With r²SCAN, we obtain for the substitutional Al-Ru pair (both on Cu sites) in cubic Cu (space group Fm3̄m) (cell with 108 lattice sites, actual separation 3.55 Å, nominal site separation 3.57 Å, 4 mutual host neighbours) a shortest Ru-Cu distance of 2.56 Å and a displacement of Ru off the lattice site of 0.01 Å.